At the HSE06 level, the (100) surface of tetragonal WO3 (P4/ncc) (5.2 Å film) shows a calculated E_g of 4.28 eV. Measurements on bulk WO3 (P21/c) find a band gap of 2.6 eV.
According to PBEsol, the (110) facet of elpasolite-type Cs2AgInF6 (film 9.6 angstroms in thickness) has a calculated E_g of 2.12 eV.